Calculations on a Ta atom occupying a Ge lattice site (TaGe) in zinc-blende GeSi (chemical potentials referenced to the elemental phases) with rev-vdW-DF2 with HSE06 band edges (remark: not checked against measurements) yield a formation energy with Fermi level in mid gap of 3.44 eV and a most stable charge with Fermi level in mid gap of 0.00 e.

Calculations on the gas-phase reaction AsH2(OEt) → AsH + EtOH with ωB97M(2)//PBE0-D3(BJ) (remark: not checked against measurements) yield a reaction enthalpy at 298 K of 142.8 kJ/mol.

With r²SCAN+rVV10, we obtain for initially bare monoclinic HfO2(-111), after adsorbing 0.8 HF per nm² (1.31 nm² cell) (remark: a rebuilt layer, which a real surface needn't reach; from a provisional projection) a mean ICOHP of the intact back bonds to Hf before the modification (surface O bonded to 1 H of the added atoms) of -6.98 eV and a mean ICOHP of the intact back bonds to Hf after the modification (surface O bonded to 1 H of the added atoms) of -2.77 eV.

Calculations on an adsorbed Cu monomer at a type-B step (triangular microfacet) on Rh(111) with transition-state theory on RPBE with PBEsol's prefactor (remark: the same calculation in r2SCAN+rVV10 missed its lab check on barriers) yield a rate per path of hopping along the step's foot (25 °C) of 140000 s⁻¹, a rate per path of hopping along the step's foot (100 °C) of 3.9e+06 s⁻¹, a rate per path of hopping along the step's foot (250 °C) of 1.8e+08 s⁻¹ and a rate per path of hopping along the step's foot (400 °C) of 1.5e+09 s⁻¹.

With ωB97M-V/C-PCM//B3LYP-D4, we obtain for the cleavage of the Si–F bond in Si(SiH₃)₃–F (a cluster model of halogen-etched silicon) by NH₃ in aqueous solution (3 additional explicit H₂O, etchant at 1 mol L⁻¹, associative reaction path) (remark: this method missed its lab check) a Gibbs energy barrier at 25 °C (largest rise from the reactants or any minimum reached first) of 80.6 kJ/mol and a log10 of the Eyring rate per bond in s⁻¹ (25 °C, 1 mol/L of etchant) of -1.3.

Calculations on the band of the bend of SiH bonded to three Si (4 modes per cell) at the reacting site before the step Si-H* + MoO2Cl2 → Si-MoO2Cl* + HCl on (2×1)-reconstructed Si(100) surface with each dimer atom capped by a single H (supercell cross-section 1.2 nm²) with DFT (PBEsol) (remark: not checked against measurements; rough, from few k-points) yield an infrared intensity (per cell, summed over both in-plane directions) of 1200 km/mol.

Calculations on dicarbonyl(cyclopentadienyl)cobalt adsorbed on a full inhibitor layer of bis(dimethylamino)dimethylsilane (bound by SiMe2(NMe2)2 → SiC6H17N2* + ½ H2; 1.9 per nm²) on Ru(0001) (clean surface) (surface cell area 1.57 nm², p = 10 Pa) with transition-state theory on optB88-vdW//r²SCAN+rVV10 (remark: not checked against measurements; it binds more strongly between the inhibitors; with estimated vibrations) yield a log10 of the equilibrium fractional coverage by the intact molecule, ignoring reactions (250 °C) of -7.7.

Calculations on a surface Ti atom (bonded to 8 Si, and to O of the adsorbate; level with the adsorbate-free surface's top heavy atom) beside intact adsorbed H2O2 on clean (001) face of TiSi₂ in the C54 structure (surface coverage 0.64 nm⁻²) with r²SCAN on r²SCAN+rVV10 geometries (remark: the thin slab distorts; the surface is metastable, as it has a lower form; at best metastable, as a reacted form is lower) yield a Bader charge of Ti (ground state) of 1.32 e and a Bader charge of Ti (with the core hole, counting its charge) of 0.92 e.

Calculations on tetragonal (P42/nmc) ZrO2 with Mo on 6.25% of the cation sites and compensating vacancies on 3.12% of the cation sites (stress-free, one quasi-random Zr29Mo2O64 cell) with r²SCAN+rVV10 (remark: the tetragonal cell is distorted, and is tetragonal only on average) yield a density of 5.937 g/cm³ and an effective polar phonon frequency of 234 cm-1.

With HISS, we obtain for oxygen vacancy (V_O) close to the interface between amorphous Al₂O₃ and amorphous InGaZnO₄ (at a depth of 5.1 Å in amorphous Al₂O₃ from interface 2) (remark: one site in one model; one charge is only metastable; the same calculation in HSE06 missed its lab check) a transition level above valence band of amorphous InGaZnO4 (+1/0) of 3.79 eV.

Calculations on (CH₃)₃CN on Si-terminated t-WSi₂(112) (cell cross-section 1.24 nm^2) with rev-vdW-DF2 (remark: the surface itself rearranges; may be far too high, as forms that rebuild the surface were set aside) yield a work function (4.8 per nm²) of 3.60 eV and a mean Bader charge per adsorbate (4.8 per nm²) of -1.39 e.

Calculations on Ni migration by the interstitial mechanism in Ta (space group Im-3m) with RPBE on r²SCAN geometries (remark: the same calculation in r2SCAN missed its lab check) yield an energy of the highest saddle above the substitutional guest of 2.50 eV.

Calculations on a single interstitial Al atom in a-La₂Si₂O₇ (charge state +3, averaged over cells) with DFT (r2SCAN) (remark: a learned potential made the glass) yield a Bader charge of Al (at the start of migration) of 2.58 e, a net spin moment (at the start of migration) of 0 μB, a distance from Al to its nearest atom (at the start of migration) of 1.73 Å and a strain energy of the glass (at the start of migration) of 8.12 eV.

With r²SCAN+rVV10, we obtain for OH-covered bixbyite-type In₂O₃(111) with 3.4 nm⁻² bridge-bonded OH, after one-for-one Br-for-OH exchange of 1.1 OH nm⁻² (1.78 nm^2 surface supercell) a highest occupied level of the slab's upper half (relative to vacuum) of -6.48 eV and a lowest unoccupied level of the slab's upper half (relative to vacuum) of -4.66 eV.

With DFT (r2SCAN), we obtain for monoclinic (P21/c) ZrO2 with Ge on 25% of the cation sites (stress-free, one quasi-random Zr24Ge8O64 cell) (remark: the monoclinic phase is strongly distorted) a mean static permittivity (at fixed strain) of 22.1, a lowest principal static permittivity (at fixed strain) of 16.5, a middle principal static permittivity (at fixed strain) of 22.0 and a highest principal static permittivity (at fixed strain) of 27.6.

With HSE06-D3(BJ)//r²SCAN+rVV10, we obtain for the reaction Al* + 3 F* + PEt3(g) → Al vacancy + AlF3(PEt3)(g) at a top Al atom (originally bonded to 3 O and 3 F) on fluorinated α-Al₂O₃ (0001) surface with an F coverage of 15.3 nm⁻² (1.37 nm^2 surface supercell) (remark: not checked against measurements) an overall reaction energy per atom removed of 2.82 eV.

Calculations on Cd on Al's site in wurtzite AlN (space group P63mc) with hybrid DFT (HSE06) (remark: the host's gap may be too narrow; not checked against measurements) yield a transition level above valence band (+1/0) of 0.37 eV, a transition level below conduction band (+1/0) of 5.22 eV, a transition level above valence band (0/-1) of 0.98 eV and a transition level below conduction band (0/-1) of 4.62 eV.

With r²SCAN+rVV10 with HSE06 band edges, we obtain for a W atom occupying an As lattice site (WAs) in As₂Se₃ (space group C2/m) (4i lattice site, nearest-neighbour shell of 6 Se atoms, mean separation 2.68 Å) (remark: a charge may not be stable; a further charge may be stable; this method missed its lab check) a lowest stable charge of -4 e.

With r²SCAN+rVV10, we obtain for the band of the antisymmetric N-H stretch of hydrogen-bonded NH2 bonded to Si (one mode per cell) at the reacting site after the step N-H* + HfCp(NMe2)3 → N-Hf(C5H5)(NMe2)2* + HNMe2 on β-Si₃N₄(0001) functionalized with NH₂ at 6.0/nm² and NH at 6.0/nm² (supercell cross-section 1.5 nm²) (remark: the product may have lower forms) a mean length of the stretching bonds of 1.013 Å, a Cartesian force constant between the bond's two atoms (along the bond) of 41.1 eV/Å² and a hydrogen-bond length from H to N of 2.20 Å.

With DFT (r2SCAN), we obtain for F on O's site next to F on O's site in cubic Y2O3 (space group Ia-3) (in its lowest form at each charge) (remark: not checked against measurements) a transition level above valence band (0/-1) of 4.44 eV, a pressure coefficient of the transition level's height above the valence band (0/-1) of 30 meV/GPa and a pressure coefficient of the transition level's depth below the conduction band (0/-1) of -3 meV/GPa.

Calculations on the gas-phase reaction MoF5(NHMe) → MoF5 + NHMe with a collision-limit estimate on ωB97M(2)//PBE0-D3(BJ) (remark: not checked against measurements) yield a log10 of an upper bound on the high-pressure rate constant in s⁻¹ (200 °C) of -4.7, a log10 of an upper bound on the high-pressure rate constant in s⁻¹ (300 °C) of -0.5 and a log10 of an upper bound on the high-pressure rate constant in s⁻¹ (400 °C) of 2.5.

With HSE06 on r²SCAN geometries, we obtain for a Zn atom (neighbours O at 1.92, 1.95, 2.04 and 2.10 Å; nearest metal Zn at 2.86 Å; 4.84 Å from the defect) at an O vacancy (charge +1; the missing O was bonded to 1 Ga and 2 Zn; nearest metals Zn at 1.6 Å, Ga at 1.8 Å, Zn at 2.4 Å, Ga at 3.2 Å and Zn at 3.4 Å) in amorphous Ga-Zn-O with Ga:Zn = 1:2 (remark: a learned potential made the glass; this form is never the stable one in HSE06) a net s spin on the atom (in its PAW sphere) of 0.001 electrons, a net p spin on the atom (in its PAW sphere) of 0.002 electrons and a net d spin on the atom (in its PAW sphere) of 0.002 electrons.

With r²SCAN+rVV10, we obtain for the reaction [C4H10O2Si]H* + MoCl5 → [C4H10O2Si]MoCl4* + HCl at a full inhibitor layer of butyltrihydroxysilane (bound by Si(nBu)(OH)3 + H* → SiC4H11O2* + H2O; 2.8 per nm²) on OH-terminated amorphous SiO₂ (4.1 OH nm⁻²) (simulation cell cross-section 1.45 nm²) (remark: an unconfirmed saddle; one patch of a glass that a learned potential made; the slab has a lower form) a reacting H-Cl distance at the transition state of 1.49 Å, a reacting Mo-O distance at the transition state of 1.98 Å, a reacting O-H distance at the transition state of 1.29 Å and a reacting Mo-Cl distance at the transition state of 2.67 Å.

Calculations on an O atom (neighbours Ga at 1.85 Å (which has 4 O), Ga at 1.87 Å (4 O), Ga at 1.91 Å (4 O); 2.35 Å from the defect) at an O vacancy (charge +2; the missing O was bonded to 4 Ga; nearest metals Ga at 2.1 Å, Ga at 2.1 Å, Ga at 2.1 Å, Ga at 2.2 Å and Ga at 3.3 Å) in amorphous In-Ga-O with In:Ga = 1:2 with HSE06 ΔSCF on r²SCAN geometries (remark: not checked against measurements; a learned potential made the glass; without the cell's charged background, about 0.2 eV higher per unit of positive charge) yield a core-level O 1s binding-energy shift (relative to its element's mean in the defect-free film) of 1.15 eV.